Simulation summary

triclinic (HF)₃(NF₃) in P1, no. 1 by BSE on r2SCAN → linear dichroism in N K-edge XAS 18.221 Mb, energy of the first N K-edge peak below the conduction band minimum (BSE) 9.5 eV